compound, space group, system, method, remark, core-level Zn 2p binding-energy shift (relative to the perfect crystal) [eV]
InGaZnO4, P2/m, "vacancy of Ga next to a vacancy of O, Ga and Zn ordered in rows, charge -1, on the O site with 2 Ga at 1.88 to 2.15 Å and 2 Zn at 1.97 Å, atom: Zn with 5 O at 1.95 to 2.11 Å, 3.0 Å from the defect", HSE06 ΔSCF on r2SCAN geometries, "such values missed their lab check, which had only other elements", -0.95